First-principles data

Q: What does r2SCAN+rVV10 give for Sc2BaTe4 (No. 62)?
A: The electron effective mass is 0.54 m_0.

Q: What does r2SCAN+rVV10 give for Bi3AsS6 (No. 11)?
A: The electron effective mass is 0.34 m_0.

Q: What does r2SCAN+rVV10 give for Cs3Ge2Br5Cl2 (I4/mmm)?
A: The electron effective mass is 0.24 m_0.

Q: What does r2SCAN give for MnK3O3Se (No. 161)?
A: The electron effective mass is 28.00 m_0.

Q: What does r2SCAN+U give for BaFeAs2O8 (No. 5)?
A: The electron effective mass is 8.50 m_0.

Task: estimate the r2SCAN+U result for PtCoPr2O6 (No. 14).
Answer: electron effective mass 2.50 m_0

Q: What does r2SCAN+rVV10 give for C11H12ClN (P21)?
A: The electron effective mass is 4.90 m_0.

Q: What does r2SCAN give for HfThN2Se (No. 11)?
A: The electron effective mass is 1.10 m_0.